Computed values

Crystal & System & Theory & Remark & Local s spin magnetization inside the PAW sphere [electrons] & p spin population ρ$_p$ inside the atom's PAW sphere [electrons] & Spin-up minus spin-down d occupation in the atom's PAW sphere [electrons] \\
\hline
amorphous InGaZnO4 of low density (4.75 g/cm³) & Zn atom (neighbours O at 1.81, 1.83 and 2.15 Å; nearest metal Ga at 3.22 Å; 4.5 Å from the defect) at an O vacancy (charge +1; the missing O was bonded to 3 In and 1 Ga; nearest metals In at 2.3 Å, Ga at 2.3 Å, In at 2.4 Å, In at 2.5 Å and In at 3.6 Å) & LAK on r²SCAN geometries & a learned potential made the glass; this form is never the stable one in HSE06 & -0.002 & -0.002 & 0.003 \\